Task: estimate the r2SCAN meta-GGA result for yttrium bismuth iridium oxide (YBiIrO6) (#163).
Answer: yttrium 4d occupation number per atom 1.1, yttrium 4d band centre (filled states only, valence band top at zero) -3.75 eV, bismuth 6s occupation number per atom 1.8, bismuth 6s band centre (filled states only, valence band top at zero) -8.77 eV, bismuth 6p occupation number per atom 1.2 and bismuth 6p band centre (filled states only, valence band top at zero) -4.53 eV